Calculated properties

decomposition of adsorbed C₂H₅ to adsorbed C₂H₄ and adsorbed H on silicon-terminated NiSi₂(111) with 15.6 preadsorbed silicon atoms per square nanometer, lateral cell area: 1.15 nm²
functional: rev-vdW-DF2
remark: this method missed its lab check on clean surfaces' barriers; the barrier may be too high, as the path starts above the reactants' lowest state; the surface itself rearranges
change in transition-state energy from the clean surface, with both energies relative to the gas: 0.32 eV

one hafnium atom on an unsupported 1T-HfS₂ monolayer with two sulfur vacancies, one on each side, at the closest possible distance
functional: RPBE on r²SCAN+rVV10 geometries
remark: the same calculation in r2SCAN+rVV10 missed its lab check; a site away from the opening is lower
adsorption energy at the most stable site, relative to the isolated atom (positive = bound): 4.81 eV
most favourable site energy, adatom on the perfect sheet taken as zero: -0.62 eV

Ru substituting for Ni at the Σ7 (321)[1̄11] symmetric tilt grain boundary in CsCl-type NiAl, substituted for Ni where the boundary is most open, one solute atom per 0.92 nm² of grain boundary
functional: DFT-r2SCAN
remark: not checked against measurements
energy change on moving the solute from a substitutional site in bulk NiAl to the segregation site: -0.16 eV

rutile TiO2 (P42/mnm), Ru on Ti's site, charge 0, spin 1, about D2h symmetry, nucleus: O with 3 Ti at 1.95 to 1.98 Å, 4.08 Å from the atom with the most spin, mean of 8 alike
functional: DFT-HSE06
principal component of A(¹⁷O) with the smallest absolute value: 0.04 MHz
oxygen-17 hyperfine interaction tensor eigenvalue with the middle absolute value: 0.06 MHz
¹⁷O principal hyperfine coupling constant (largest in magnitude): -0.86 MHz
core-polarisation term of the isotropic ¹⁷O HFCC: 0.14 MHz

interstitial O in amorphous In-Ga-Zn oxide (In:Ga:Zn = 1:1:2), at a site where it rests at charge 0 as a peroxide ion, with O bonded to Zn at 1.97 Å, In at 2.17 Å, and O bonded to Zn at 2.06 Å, Zn at 2.06 Å, Zn at 2.41 Å
functional: DFT-r2SCAN
remark: a learned potential made the glass; not checked against measurements, and a related check on crystals missed; one site in one model
ε(0/2−) − E_v: 0.81 eV

F-doped MgZnO₂ (Pmc2₁) with 1.56% of the O sites replaced by F (6.6×10²⁰ cm⁻³), ordered alloy, periodic array of neutral dopants, site beside 2 Mg and 2 Zn, at the undoped r2SCAN lattice, site symmetry m, no spin-orbit coupling
functional: LAK on r²SCAN geometries
remark: not checked against measurements; another form is close in energy, and other methods may prefer it
change in energy with doping of the lowest level arising from valence band edge splitting: -0.056 eV
VBM spectral weight (lowest split component): 30 %
energy of the second-lowest VBM-derived level in the doped crystal relative to the undoped VBM: 0.021 eV
VBM spectral weight (second split component from the bottom): 61 %

α-cristobalite SiO₂(101) surface with 4.9 single silanol groups per nm², band of the O-H stretch of hydrogen-bonded OH bonded to Si (the higher in wavenumber of 2 such; one mode per cell) at the reacting site after the step O-H* + Mo(NMe2)4 → O-Mo(NMe2)3* + HNMe2, A_cell = 1.6 nm²
functional: rev-vdW-DF2
remark: not checked against measurements; the product may have lower forms
per-cell infrared absorption intensity for light polarized normal to the surface: 13 km/mol

intermediate of the gas-phase oxidative addition MoHCp(CO)2 + H2 → MoH3Cp(CO)2, spin singlet, original and newly formed bonds coexisting
functional: r²SCAN-D4//ωB97X-D3(BJ)
remark: not checked against measurements
enthalpy change from the free reactants at 298 K: -103.4 kJ/mol

a-Sc₂O₃, one H2 molecule, at one cell's bottleneck, in a ring of 4 Sc and 4 O atoms, centred 1.71 Å from the nearest atom of the undisturbed glass, closest contact H to O 1.76 Å
functional: r²SCAN+rVV10
remark: not checked against measurements; a learned potential made the glass; for the intact gas, which may also react with the glass
E_a for permeation (highest transition state on the easiest route through the glass vs. the free gas): 1.80 eV
diffusion barrier (highest point on the lowest-barrier path through the glass, relative to the lowest-energy site): 1.32 eV
ZPVE contribution to the permeation energy barrier: 0.22 eV

Si(100)-(2×1):F with F–Si–Si–F dimers, N atom (bonded to 2 C and Hf; N-C 1.45 Å, N-Hf 2.00 Å) of intact adsorbed HfCp(NMe2)3, 0.85 nm⁻² coverage
functional: r²SCAN+rVV10
remark: partly dissociated, with a bond stretched by over 18%; at best metastable, as a reacted form is lower
perpendicular height above the outermost heavy atom of the adsorbate-free substrate: 2.4 Å

BH₂CH₃ + H₂ → BH₃ + CH₄ (gas-phase protonolysis)
functional: ωB97X-D3(BJ)
reaction entropy ΔS_r (298 K, 1 bar): -3.4 J/(mol K)
vibrational zero-point term in Δ_rH: 13.3 kJ/mol

layered hexagonal (held flat) GaN with Mg on 25% of the cation sites and Sn on 25% of the cation sites, stress-free, one quasi-random Ga24Mg12Sn12N48 cell
functional: r²SCAN+rVV10
remark: not checked against measurements
total energy difference with respect to the wurtzite phase: 281.0 meV per formula unit

W(001)/o-Hf₀.₅Zr₀.₅O₂/W(001) heterostructure with excess O at an areal density of 6.0 nm⁻², W atom (bonded to 1 N at 1.93 Å, 1 O at 2.03 Å and 6 W at 2.57 to 3.47 Å; bonded to the added N; in the electrode's outer plane that the polarization points towards) at N on O's site (in the electrode's outer plane that the polarization points towards) in a stack
functional: r²SCAN ΔSCF
remark: atoms' shifts narrowly missed their lab check; one small model of the interface; the stack has a lower, rebuilt form; includes a wider rearrangement of the stack; atoms move off their sites
W 4f BE shift vs. the same atom without the defect: -0.20 eV

non-crystalline Ga-Zn oxide of metal composition Ga:Zn = 1:2, Ga atom (neighbours O at 1.86, 1.88, 1.89, 2.01 and 2.04 Å; nearest metal Ga at 2.84 Å; 4.55 Å from the defect) at an O vacancy (charge +1; the missing O was bonded to 1 Ga and 2 Zn; nearest metals Ga at 1.6 Å, Zn at 1.9 Å, Zn at 2.1 Å, Ga at 2.9 Å and Zn at 3.4 Å)
functional: DFT-r2SCAN
remark: a learned potential made the glass; this form is never the stable one in HSE06
spin-up minus spin-down s-electron count in the atomic PAW sphere: 0.004 electrons
p component of the local spin magnetization in the PAW sphere: 0.005 electrons
d-orbital spin population in the atom's PAW sphere: 0.001 electrons

InGaZnO₄:Mn (R3m, 11.1% substitution on the Ga site, [Mn] = 1.4×10²¹ cm⁻³), crystal with separate Ga and Zn layers, neutral dopants in a periodic supercell, undoped r2SCAN lattice parameters, without SOC
functional: DFT-r2SCAN
remark: not checked against measurements
zone-folding-corrected conduction-band group velocity relative to the undoped band's, at the Fermi level that one electron per dopant would give: 0.97
conduction-band spectral weight after unfolding, at the energy one electron per impurity atom would reach: 95 %
proportion of conduction-band wavefunction weight on Mn sites at E_F assuming one electron per dopant: 2.5 %
wavefunction weight of the undoped conduction band on the replaced atom, at the nominal Fermi level for one electron per impurity atom: 1.8 %

LiNbO3-type lithium metatantalate, Feᵢ, optimal growth conditions for doping, Fe at 0 eV on a chemical-potential scale where the pure element is 0
functional: r²SCAN with HSE06 band edges
remark: a lower state may be missing; an unsure finite-size correction; the guest may have taken a host atom's site; not checked against measurements
formation energy (charge +5, Fermi level at VBM): -11.64 eV

SiO2 on the polar faces of 4H-SiC, Si atom (bonded to 3 C at 1.87 to 1.98 Å; 1.9 Å from the defect's centre; 3.1 Å into the 4H-SiC from the interface at the Si face (0001) of 4H-SiC) at a C vacancy (charge 0; 1.3 Å into the 4H-SiC from the interface at the Si face (0001) of 4H-SiC) in a stack
functional: PBEsol ΔSCF on HSE06 geometries
remark: atoms' shifts narrowly missed their lab check; one small model of the interface; atoms move off their sites; the frozen core made Si's shifts 12% too large in test molecules
ΔBE(Si 2p) vs. the interior average of defect-free 4H-SiC: -0.47 eV
initial-state term of the Si 2p XPS chemical shift, measured from the mean peak position within the 4H-SiC of the defect-free model: -0.13 eV
Si 2p CLS, final-state part (ref. mean line inside defect-free 4H-SiC): -0.34 eV

clean (110) surface of tantalum, surface Ta atom (bonded to H and 10 Ta, and to C and Si of the adsorbate; 0.2 Å above the adsorbate-free surface's top heavy atom) beside reacted SiHMe3 (split into C3H9Si (on Ta) and H (on Ta)), 0.81 nm⁻² coverage
functional: r²SCAN on r²SCAN+rVV10 geometries
remark: other products may be lower
Bader atomic charge q(Ta) in the electronic ground state: 0.17 e
QTAIM charge of Ta in the presence of the core hole, including the hole's charge: -0.55 e

RuCp2 adsorbed on hydroxylated α-Al2O3(0001), with 5.1 terminal OH and 5.1 bridging OH per nm², coverage 0.73 × 10¹⁴ cm⁻², molecular state
functional: ωB97M-V//r²SCAN+rVV10
remark: not checked against measurements; a bond of the surface opens
adsorption energy (negative if bound): -0.99 eV

ligand-exchange reaction SiH(CH₃)₂(N(CH₃)₂) + BH₃ → SiH₂(CH₃)(N(CH₃)₂) + BH₂CH₃ in the gas phase
functional: ωB97M-V//ωB97X-D3(BJ)
remark: not checked against measurements
heat of reaction ΔH at 298 K: -8.2 kJ/mol
Δ_rG(100 °C, 1 bar): -15.3 kJ/mol
Δ_rG(200 °C, 1 bar): -17.0 kJ/mol
Δ_rG(300 °C, 1 bar): -18.7 kJ/mol
Δ_rG(400 °C, 1 bar): -20.4 kJ/mol

aqueous ionization of [Ag(C₂H₈N₂)(H₂O)₂]⁺ to [Ag(C₂H₈N₂)(OH)] and H⁺ accompanied by H₂O loss, ligand, in any protonation state: ethylenediamine
functional: ωB97M-V/SMD//B3LYP-D4 with no outer waters and a literature proton hydration energy
remark: this method missed its lab check; the method's mean absolute error on like measurements is 4.1 log units
−log₁₀ K_a (T = 25 °C): 11.6
Δ_rG° at 25 °C: 66.1 kJ/mol

OH⁻-mediated W–O bond scission in the WO₃ model cluster WO₂(OH)-OWO₂OH in water, explicit solvation by 6 extra waters, 1 molar etchant, hydrolytic mechanism
functional: PBE0-D3(BJ)/SMD//B3LYP-D4
remark: this method missed its lab check; the change with temperature is unreliable; the metal has fewer neighbors than in many solids, so may react far more easily than its film; the metal may hold too few waters; ωB97M-V's barriers on metals are below measured ones; forms with a further bridge, which can be much lower, were left out
log10(k_Eyring/s⁻¹) per bond at 80 °C with 1 mol/L etchant: 6.2

bare Rh(111), reaction BH3 → BH2* + H* (dissociative adsorption), 0.99 nm² cell
functional: r²SCAN+rVV10
remark: other bonds change too; r2SCAN+rVV10's magnetism here may be an artefact
zero-point vibrational contribution to the energy of reaction, with the separated reactants as the zero of energy and the product as the final state: -0.06 eV

Ni(CO)₄* → Ni(CO)₃* + CO* step on a mixed Ni/Si-terminated NiSi(111) slab carrying 4.3 co-adsorbed I per nm², lateral cell area: 1.16 nm²
functional: harmonic transition-state theory on r²SCAN+rVV10//rev-vdW-DF2
remark: the same calculation in rev-vdW-DF2 missed its lab check on clean surfaces' barriers; may be too fast, as any rise to the separated fragments isn't counted
log10 of the forward rate constant in s⁻¹ at 200 °C: 5.7
log10 of the forward rate constant in s⁻¹ at 300 °C: 6.2
log10 of the forward rate constant in s⁻¹ at 400 °C: 6.6
log10 of the probability of reaction per impinging gas molecule at 300 °C, provided the layer does not block it: -6.3

HfC (Fm-3m), Ti migration by the interstitial mechanism
functional: optB86b-vdW on r²SCAN geometries
remark: not checked against measurements
migration barrier in all three dimensions: 1.71 eV
solution energy at the highest saddle point, relative to bulk Ti: 8.86 eV

aqueous PO(OH)₂-OPO(OH)₂ + HF₂⁻ reaction (P–O cleavage, cluster model of phosphosilicate glass), 3 additional explicit water molecules, 1 M etchant, associative mechanism
functional: LC-ωPBE-D3(BJ)/SMD//B3LYP-D4
remark: this method missed its lab check
ΔG of the first intermediate (adduct) vs. separated reactants at 25 °C: 12.8 kJ/mol

isolated (0001)-oriented La₂O₃ film with 6 cation layers, taken from the hexagonal P-3m1 structure, indexed on a 3.9 × 3.9 × 6.1 Å cell, 2×2 cell, bare, doped with 2 N for O and 1 O vacancy per 53 Å² cell, dopants in the second cation layer
functional: one-shot HSE06 on r²SCAN+rVV10 orbitals and geometries
remark: not checked against measurements
nitrogen doping energy ΔE for film + NH₃ → doped film + H₂O: 3.718 eV per N

bixbyite In2O3 (Ia-3), Mg on In's site next to N on O's site, in its lowest form at each charge
functional: DFT-r2SCAN
remark: not checked against measurements
ΔV_rel (q = +2, E_F = E_V): 4.4 Å3
relaxation volume in charge state +2 with the Fermi level at the conduction band minimum: 15.2 Å3

gaseous ZrOI2, name: diiodooxozirconium
functional: binary-encounter-Bethe (BEB) theory on G0W0 levels//ωB97X-D3(BJ)
remark: not checked against measurements
total electron-impact ionization cross section at 100 eV: 15.6 Å²
total electron-impact ionization cross section at 200 eV: 11.7 Å²
total electron-impact ionization cross section at 500 eV: 6.65 Å²
total electron-impact ionization cross section at 1000 eV: 3.98 Å²

amorphous HfF₄, ligand transfer F* + SiCl3(CH3) → Cl* + SiFCl2(CH3), which hands Cl to a top Hf atom (originally bonded to 6 F), A = 1.39 nm² per surface cell
functional: r²SCAN+rVV10
remark: one site of one small amorphous model
Cl-Hf separation at the saddle point (bond formed in the reaction): 2.50 Å
Si-F separation at the saddle point (bond formed in the reaction): 1.89 Å
Si-Cl separation at the saddle point (bond broken in the reaction): 2.45 Å
F-Hf separation at the saddle point (bond broken in the reaction): 2.07 Å
ν_imag of the transition state (lower bound): 90 cm-1

charge-compensated Zn-doped tetragonal Hf₀.₅Zr₀.₅O₂ (P42/nmc) with Zn on 3.12% of cation sites and vacancies on 1.56% of O sites, epitaxial constraint: polar phase (111), biaxial strain -2%, orientation of lowest energy for this phase, 1 SQS, Zr₁₆Hf₁₅ZnO₆₃
functional: HSE06 on r²SCAN+rVV10 geometries
remark: not checked against measurements; the tetragonal cell is distorted, and is tetragonal only on average
computed bandgap (counting any defect levels): 5.55 eV

non-crystalline In-Zn oxide of metal composition In:Zn = 1:2, O atom (bonded to 1 In and 4 Zn; to 1 In and 3 Zn without the defect; 2.89 Å from the defect) at an O vacancy holding one H (charge +1; as H on metal; the missing O was bonded to 1 In and 3 Zn; nearest metals Zn at 1.9 Å, Zn at 2.0 Å, In at 2.3 Å, Zn at 2.6 Å and Zn at 3.4 Å)
functional: HSE06 on r²SCAN geometries
remark: such values missed their lab check; a learned potential made the glass
NQCC C_Q for ¹⁷O: -2.36 MHz